{"compound": "diamond cubic Si", "space_group": "Fd-3m", "system": "Pt on Si's site next to interstitial C, charge +1, spin 1/2, about Cs symmetry, nucleus: Si with 4 Si at 2.34 to 2.36 Å, 3.19 Å from the atom with the most spin, mean of 2 alike", "method": "PBEsol on HSE06 geometries", "remark": "the isotropic part lacks core polarization", "²⁹Si a_iso [MHz]": -32.2, "b(²⁹Si) (A∥ = a + 2b) [MHz]": -4.28}